Computed values

amorphous phase of InGaZnO4 (270 K/ps quench), In atom (bonded to 6 O; 3.06 Å from the defect) at an O vacancy holding one H (charge +1; as H on metal; the missing O was bonded to 1 In, 1 Ga and 1 Zn; nearest metals Ga at 2.0 Å, In at 2.1 Å, Zn at 2.7 Å, In at 3.1 Å and Ga at 3.4 Å) by DFT-r2SCAN (remark: not checked against measurements; a learned potential made the glass; without the cell's charged background, about 0.2 eV higher per unit of positive charge; with the core hole its sign may differ) → initial-state In 1s binding energy relative to the average for indium in the defect-free film 0.07 eV, In 1s binding energy shift without final-state effects, relative to the same atom in the absence of the defect 0.06 eV